SevenNet-0+D3(BJ) (machine-learned potential) run on Mg2CdSnO4 in Pm finished: volume = 12.7 Å³/atom
PBEsol run on tetragonal SrNbO3 in P4/mbm, no. 127 finished: density = 5.889 g/cm³, mean distance to the nearest neighbour = 2.145 Å, lattice constant a = 5.652 Å, lattice constant c = 4.034 Å, mean distance from the Nb site to its 6 nearest neighbours = 2.016 Å
PW91 run on tetragonal TiNiCuGa in P4mm, no. 99 finished: density of states within about 0.2 eV of the Fermi level = 0.516 states/eV per atom, mean Fermi velocity = 3.613 10⁵ m/s
PBE run on tetragonal MnFePtNi9 in P4mm, no. 99, ε_biax = -2% in the (110) plane finished: volume = 11.3 Å³/atom